{"formula": "Pt13Ag3", "sg": "P-6m2", "case": "neutral Ag vacancy (site 1 of 2), 48-atom cell", "xc": "BLYP", "density of states within about 0.4 eV of the Fermi energy [states/eV per atom]": 1.114}
{"formula": "monoclinic Hf₂PtS₂SeTe₃", "sg": "#8", "xc": "r²SCAN+D3(BJ)", "density of states within about 0.4 eV of the Fermi energy [states/eV per atom]": 0.296}
{"formula": "orthorhombic Mg₅PdZn₂", "sg": "#69", "xc": "v2-sregTM", "density of states within about 0.4 eV of the Fermi energy [states/eV per atom]": 0.313}
{"formula": "tetragonal RuYZn₂", "sg": "#139", "case": "point defect Y_Zn⁰, 32-atom simulation cell", "xc": "r²SCAN+rVV10", "density of states within about 0.4 eV of the Fermi energy [states/eV per atom]": 0.378}
{"formula": "orthorhombic Ga₃Mg₃Zr₂", "sg": "#47", "xc": "rSCAN", "density of states within about 0.4 eV of the Fermi energy [states/eV per atom]": 0.330}
{"formula": "orthorhombic Mo₅Sc", "sg": "#65", "case": "point defect V_Sc⁰, 36-atom simulation cell", "xc": "HSE12s", "density of states within about 0.4 eV of the Fermi energy [states/eV per atom]": 0.616}
{"formula": "tetragonal Co₅Mn₄Ni", "sg": "#123", "case": "point defect Fe_Mn (14-fold site), 12.5% Fe-doped", "xc": "DFT-r2SCAN", "density of states within about 0.4 eV of the Fermi energy [states/eV per atom]": 0.783, "spin polarisation in the vicinity of the Fermi level [%]": 6.83, "M_tot per cell [μ_B]": 40.84, "highest spin moment of any atom [μ_B]": 3.304}
{"formula": "tetragonal MgPtRh₂", "sg": "#123", "case": "point defect V_Pt⁰, 32-atom simulation cell", "xc": "DFT-r2SCAN", "density of states within about 0.4 eV of the Fermi energy [states/eV per atom]": 0.849}
{"formula": "hexagonal Ni₆ScSi₆", "sg": "#191", "xc": "DFT (LDA)", "density of states within about 0.4 eV of the Fermi energy [states/eV per atom]": 0.501}
{"formula": "rhombohedral Pd₄Rh", "sg": "#166", "xc": "BEEF-vdW", "density of states within about 0.4 eV of the Fermi energy [states/eV per atom]": 1.718}
{"formula": "monoclinic Hf₂Pt₂Se₅Te₃", "sg": "#6", "case": "point defect V_Pt⁰ (next to 3 Se and 3 Te), 24-atom simulation cell", "xc": "DFT-PBEsol", "density of states within about 0.4 eV of the Fermi energy [states/eV per atom]": 0.267}
{"formula": "tetragonal BiPd₁₂Zn₃", "sg": "#123", "case": "point defect Cu_Zn (site 2 of 2), on 1 of 6 sublattice sites", "xc": "r²SCAN+SOC", "density of states within about 0.4 eV of the Fermi energy [states/eV per atom]": 0.745}